DFT results

Compound & Space group & Case & Theory & Result & lab value \\
\hline
cubic lead(II) titanate & - & input space group Pmmm, No. 47 & GGA-PBEsol & mean nearest-neighbor separation 2.123 Å; a-axis length 3.921 Å; shortest distance between lead and a neighbouring atom 2.773 Å & a = 3.97 Å (cubic) \\
In3Al2P5 & R3m & +2.4% uniaxial strain along [0001], other dimensions held & GGA-PBEsol & mean nearest-neighbor separation 2.466 Å; min. Al–1NN distance 2.388 Å; distance from Al to its farthest first-shell neighbor 2.450 Å & - \\
Ti4Se3Te5 & Pm & on the lattice of Mo4Se3Te5 & r²SCAN+D3(BJ) & mean nearest-neighbor separation 2.596 Å; average distance from the Ti site to its 8 nearest neighbors 2.835 Å & - \\
Na3In2Cl5 & C2/m & constrained to the Na3Ag2Cl5 lattice & GGA-PBE & mean nearest-neighbor separation 2.708 Å; average distance from the In site to its 6 nearest neighbors 3.026 Å & - \\
SnPtS4 & - & two-dimensional crystal, under an in-plane biaxial strain of +3.6% & GGA-PBEsol & mean nearest-neighbor separation 2.434 Å; distance between the outermost atomic planes 2.678 Å; min. Pt–1NN distance 2.392 Å; distance from Pt to its farthest first-shell neighbor 2.413 Å & - \\
Sc2MnFeSi2 & P-4m2 & on the lattice of La2MnFeSi2 & GGA-PBEsol & mean nearest-neighbor separation 2.458 Å; average distance from the Sc site to its 8 nearest neighbors 2.820 Å & - \\
LaCu & Pm-3m & constrained to the LaAg lattice & GGA-PBEsol & mean nearest-neighbor separation 3.248 Å; average distance from the Cu site to its 8 nearest neighbors 3.248 Å & - \\
WSn3S8 & Imm2 & constrained to the WMo3S8 lattice & PBE+D3(BJ) & mean nearest-neighbor separation 2.394 Å; average distance from the Sn site to its 6 nearest neighbors 2.542 Å & - \\
Ir2Pd3 & Immm & +2.4% [001]/[100] shear strain & GGA-PBEsol & mean nearest-neighbor separation 2.676 Å; min. Ir–1NN distance 2.635 Å; distance from Ir to its farthest first-shell neighbor 2.762 Å & - \\
ordered Ge0.25Si0.75O2 & Cmmm & under biaxial strain of +1% in the (001) plane, other dimensions fixed & GGA-PBEsol & mean nearest-neighbor separation 1.787 Å; min. Ge–1NN distance 1.864 Å; distance from Ge to its farthest first-shell neighbor 1.920 Å & - \\
hydrogen & Cmmm & +1.5% [010]/[100] shear strain & r²SCAN+D3(BJ) & mean nearest-neighbor separation 0.741 Å; min. H–1NN distance 0.741 Å; distance from H to its farthest first-shell neighbor 0.741 Å & - \\
MgZn4S4Se & R3m & +4.5% strain along [0001], no Poisson relaxation & GGA-PBE & mean nearest-neighbor separation 2.433 Å; min. Mg–1NN distance 2.531 Å; distance from Mg to its farthest first-shell neighbor 2.557 Å & - \\
germanium(IV) oxide & C2/c & under biaxial strain of +1.6% in the (001) plane, other dimensions fixed & GGA-PBE & mean nearest-neighbor separation 1.753 Å; min. Ge–1NN distance 1.736 Å; distance from Ge to its farthest first-shell neighbor 1.771 Å & - \\
Ba2ZrTiO6 & P4mm & constrained to the Pb2ZrTiO6 lattice & GGA-PBE & mean nearest-neighbor separation 2.128 Å; average distance from the Ba site to its 4 nearest neighbors 2.787 Å & - \\
CuGaSe2 & P4/mmm & +3% uniaxial strain along [001], other dimensions held & GGA-PBEsol & mean nearest-neighbor separation 2.617 Å; min. Cu–1NN distance 2.617 Å; distance from Cu to its farthest first-shell neighbor 2.660 Å & - \\
AgPt3 & Pm-3m & on the lattice of CuPt3 & GGA-PBE & mean nearest-neighbor separation 2.754 Å; average distance from the Ag site to its 12 nearest neighbors 2.754 Å & - \\
gahnite (zinc aluminate) & - & under biaxial strain of +3% in the (001) plane, other dimensions fixed & GGA-PBE & mean nearest-neighbor separation 1.956 Å; min. O–1NN distance 1.945 Å; distance from O to its farthest first-shell neighbor 2.024 Å & - \\
Sn4Ge2SeTe5 & P3m1 & under biaxial strain of +3% in the (0001) plane, other dimensions fixed & GGA-PBE & mean nearest-neighbor separation 3.010 Å; min. Sn–1NN distance 2.933 Å; distance from Sn to its farthest first-shell neighbor 3.458 Å & - \\
ordered Sc0.8Al0.2N & R-3m & +3.6% [11-20]/[1-100] shear strain & GGA-PBE & mean nearest-neighbor separation 2.183 Å; min. N–1NN distance 2.088 Å; distance from N to its farthest first-shell neighbor 2.259 Å & - \\
Mn3Cd3O8 & C2/m & +1.5% strain along [010], no Poisson relaxation & GGA-PBEsol & mean nearest-neighbor separation 1.996 Å; min. O–1NN distance 1.914 Å; distance from O to its farthest first-shell neighbor 2.282 Å & - \\
TaNb2N3 & Amm2 & +4.5% uniaxial strain along [010], other dimensions held & GGA-PBEsol & mean nearest-neighbor separation 2.222 Å; min. N–1NN distance 2.204 Å; distance from N to its farthest first-shell neighbor 2.265 Å & - \\
SnCdSe2 & - & two-dimensional crystal & r²SCAN & mean nearest-neighbor separation 2.629 Å; distance between the outermost atomic planes 3.374 Å; a-axis length 4.027 Å; b 11.20 Å; average distance from the Cd site to its 3 nearest neighbors 2.698 Å & - \\
PdAgAuIn & P3m1 & constrained to the PdAgCuIn lattice & GGA-PBE & mean nearest-neighbor separation 2.738 Å; average distance from the Au site to its 12 nearest neighbors 2.926 Å & - \\
Zr2VSe6 & - & two-dimensional crystal & LDA & mean nearest-neighbor separation 2.532 Å; distance between the outermost atomic planes 3.157 Å; a-axis length 6.152 Å; average distance from the V site to its 6 nearest neighbors 2.504 Å & - \\